First-principles data

Task: estimate the DFT-r2SCAN result for Y₂Mn₂Ga₂Ge in C2/m, monoclinic.
Answer: enthalpy of formation -0.26 eV atom⁻¹

Q: What does DFT-PBEsol give for Ag₂YAsO₄ in P2/m, monoclinic?
A: The enthalpy of formation is -1.34 eV atom⁻¹.

Task: estimate the DFT-PBEsol result for Mg₂Zn₂SeTe₃ in P-4m2, tetragonal.
Answer: enthalpy of formation -0.64 eV atom⁻¹

Task: estimate the DFT-PBEsol result for Zn₅In₂O₈ in I-4m2, tetragonal.
Answer: enthalpy of formation -1.38 eV atom⁻¹